| Crystal | Theory | Remark | Result |
|---|---|---|---|
| hexagonal GaN(101̄0)/trigonal MgO₂H₂(0001) heterojunction | r2SCAN+rVV10 with HSE06 band edges | - | VBM of GaN relative to MgO₂H₂ 2.89 eV; CBM of GaN relative to MgO₂H₂ -0.46 eV |
| orthorhombic Rh₂O₃(100)/hexagonal ZnO(112̄0) heterojunction | r2SCAN+rVV10 with HSE06 band edges | - | VBM of Rh₂O₃ relative to ZnO 1.14 eV; CBM of Rh₂O₃ relative to ZnO 1.18 eV |
| trigonal SrGeTeO₆(112̄0)/TiO₂(101) (P4₂/mnm) heterojunction | r2SCAN+rVV10 with HSE06 band edges | - | VBM of SrGeTeO₆ relative to TiO₂ -1.68 eV; CBM of SrGeTeO₆ relative to TiO₂ 0.19 eV |
| I-42d MgSiAs2(101) on Pnma Sb2Se3(100) | r2SCAN+rVV10 with HSE06 band edges | - | VBM of MgSiAs₂ relative to Sb₂Se₃ 0.49 eV; CBM of MgSiAs₂ relative to Sb₂Se₃ 0.90 eV |
| P21/c SrNb2O6(011) on P2/c InNbO4(11-1) | r2SCAN+rVV10 with HSE06 band edges | - | VBM of SrNb₂O₆ relative to InNbO₄ 0.58 eV; CBM of SrNb₂O₆ relative to InNbO₄ 0.22 eV |
| F-43m GaAs(110) on P-4m2 InGaAs2(112) [zincblende (110)], fit 2 | r2SCAN+rVV10 | not checked against measurements | VBM of GaAs relative to InGaAs₂ -0.11 eV; CBM of GaAs relative to InGaAs₂ 0.58 eV |
| chalcopyrite CuAlTe₂(001)/cubic InAs(100) heterojunction, fit 2 | r2SCAN+rVV10 with HSE06 band edges | not checked against measurements | VBM of CuAlTe₂ relative to InAs 0.26 eV; CBM of CuAlTe₂ relative to InAs 2.08 eV |
| Pbcn Rh2O3(001) on Fm-3m KI(110) | r2SCAN+rVV10 with HSE06 band edges | - | VBM of Rh₂O₃ relative to KI 1.12 eV; CBM of Rh₂O₃ relative to KI -1.03 eV |